Simulation summary

CoCu2SeO6 [P-1, #2] by r²SCAN+U => atomic volume 10.3 Å3/atom
TiTaPd$_6$ intermetallic [P4/mmm] by DFT-r2SCAN => absolute value of eQV_zz/h at the tantalum nucleus 175 MHz, max. NQR freq. (Ta) 37.4 MHz
Hf2AgZn2 [P4/mbm] by DFT-r2SCAN (remark: metallic, and in good metals electrons carry most of the heat) => B/G 2.04, longitudinal wave velocity 4.32 km s⁻¹, transverse acoustic velocity 2.35 km s⁻¹, mean acoustic wave velocity 2.62 km s⁻¹, Θ$_D$ 299 K, κ$_{min}$ 0.74 W m⁻¹ K⁻¹
LaMo$_2$Ge$_2$C [P4/mmm] by DFT-r2SCAN => unscreened free-electron (Drude) plasma energy 3.62 eV, smallest principal value of unscreened ħω_p 3.31 eV, lowest plasmon excitation energy 16.80 eV, solar absorptance of an opaque sample 48 %, T$_{lum}$ (film thickness 10 nm) 26 %, spectral width of the indefinite-permittivity range 0.00 eV
HfZrCTe [P6$_3$mc] by DFT-r2SCAN => Hf–C nearest-neighbor distance 2.33 Å, Zr–C nearest-neighbor distance 2.38 Å, Hf–Te nearest-neighbor distance 2.94 Å
FrRb$_4$Au$_5$ intermetallic [P4/mmm] by r²SCAN+SOC => valence-band spin splitting 0.00 meV, valence-band spin-splitting coefficient α 0.00 eV Å, conduction-electron spin splitting 0.00 meV, spin-splitting coefficient α$_{CB}$ 0.00 eV Å
SrSc$_4$Pd$_5$ intermetallic [P4/mmm] by DFT-r2SCAN => interband contribution to ε$_2$ at 3 eV 5.2, interband contribution to ε$_2$ at 5 eV 12
Ca5Y3Se8 [R-3m] by r²SCAN+rVV10 => occupation n_4d per Y atom 2.1, occupation n_4p per Se atom 5.1, band center ε_4p − E$_F$ of occupied Se states -4.74 eV
TiNb$_4$Sn intermetallic [Cmmm] by DFT-r2SCAN => formation enthalpy -0.15 eV atom⁻¹
aluminum chromium telluride AlCr$_4$Te$_8$ [F$\bar{4}$3m] by r²SCAN+rVV10 => elastic stiffness constant C$_{11}$ 63.5 GPa, elastic stiffness constant C$_{12}$ 33.8 GPa, elastic stiffness constant C$_{44}$ 15.3 GPa
cesium yttrium magnesium selenide CsYMgSe$_3$ [P2$_1$/m] by r²SCAN+rVV10 => electron effective mass m* 0.63 m0
RbGdCl4 [P2/c] by r²SCAN+rVV10 => total magnetic moment per atom 0.00 μ_B/atom
DyCo(CN)$_6$·4H$_2$O [Cmcm] by r²SCAN+rVV10 => electron effective mass m* 21.00 m0
La$_2$Pt$_4$AuSn$_3$ intermetallic [P$\bar{4}$m2] by DFT-r2SCAN => formation enthalpy -0.89 eV atom⁻¹
Ir2TaIn [P4/mmm] by DFT-r2SCAN => formation enthalpy -0.48 eV atom⁻¹
phase III nitrate of potash by r²SCAN shifted to the HSE06 gap => refractive index n (λ → ∞) 1.54, electronic dielectric constant 2.37, refractive index n (λ = 589 nm) 1.56, optical birefringence (λ → ∞) 0.260, birefringence at 589 nm 0.279, Abbe number (ν$_d$) 43; vs measured: KNO3 (Pnma): refractive index = 1.335 (at 589 nm, lower of two listed indices); KNO3 (niter, Pnma): size of the birefringence = 0.172 (single crystal, at 589 nm)
magnesium manganese chromium oxide Mg$_{14}$MnCrO$_{16}$ [Pmmm] by r²SCAN+U => band-gap shift per unit pressure 19.1 meV/GPa, calculated hydrostatic deformation potential of the gap (dE_g/dlnV) -3.16 eV, d ln M/d ln V 0.08, inverse volume compressibility 165 GPa
SrAuGa$_4$ intermetallic [Cmcm] by DFT-r2SCAN => average QTAIM atomic volume of Sr 18.1 Å3, average QTAIM atomic volume of Au 24.8 Å3, average QTAIM atomic volume of Ga 19.8 Å3
Ta$_7$B$_4$C$_4$ [Immm] by DFT-r2SCAN => N(E$_F$) including spin-orbit coupling 0.17 per eV per atom, E$_{coh}$ (SOC) 7.95 eV atom⁻¹
Li3NbO4 [I-43m] by DFT-r2SCAN => energy separation between the two highest valence bands 0.00 eV
rubidium zinc hydride Rb$_3$ZnH$_5$ [I4/mcm] by DFT-r2SCAN => B/G 1.48, longitudinal wave velocity 3.14 km s⁻¹, transverse acoustic velocity 1.87 km s⁻¹, mean acoustic wave velocity 2.07 km s⁻¹, Θ$_D$ 228 K, κ$_{min}$ 0.52 W m⁻¹ K⁻¹
palladium diphosphide [C2/c] by DFT-r2SCAN => avg. Bader charge (Pd) 0.00 e, avg. Bader charge (P) 0.00 e
lutetium copper oxide LuCu$_6$O$_8$ [Fm$\bar{3}$m] by DFT-r2SCAN => zz component of the Lu electric-field-gradient tensor in its principal axis system -1.62 ×10²¹ V/m², quadrupole asymmetry parameter for lutetium 0.00, absolute value of eQV_zz/h at the lutetium nucleus 137 MHz, max. NQR freq. (Lu) 29.4 MHz, zz component of the Cu electric-field-gradient tensor in its principal axis system -0.81 ×10²¹ V/m², quadrupole asymmetry parameter for copper 0.34
MgGa$_4$Al intermetallic [P6/mmm] by DFT-r2SCAN => interband contribution to ε$_2$ at 0.5 eV 112, interband contribution to ε$_2$ at 0.75 eV 175, interband contribution to ε$_2$ at 1 eV 75, interband contribution to ε$_2$ at 1.25 eV 55, interband contribution to ε$_2$ at 1.5 eV 28, interband contribution to ε$_2$ at 2 eV 14